We ran HSE06 on an O atom (bonded to 2 Si at 1.56 to 1.66 Å with an angle of 168°; 2.4 Å from the defect's centre; 3.2 Å into the amorphous SiO2 from the interface at the Ga face (0001) of GaN) at an O vacancy (charge +2; 2.5 Å into the amorphous SiO2 from the interface at the Ga face (0001) of GaN) in a stack of SiO2/GaN (polar faces) (remark: one small model of the interface; a bond of the stack has broken; this charge may be bound only by the small cell) and found that its intrinsic-atomic-orbital (IAO) charge of O (ground state) is -0.88 e. We ran HSE06 on an O atom (bonded to 3 Hf at 2.00 to 2.21 Å; 3.5 Å from the defect's centre; 4.4 Å into the amorphous Hf0.5Zr0.5O2 from the interface) at interstitial H (charge -1; 3.0 Å into the amorphous Hf0.5Zr0.5O2 from the interface) in a stack of amorphous SiO2 with an amorphous Hf0.5Zr0.5O2 overlayer (remark: one small model of the interface) and found that its intrinsic-atomic-orbital (IAO) charge of O (ground state) is -0.74 e.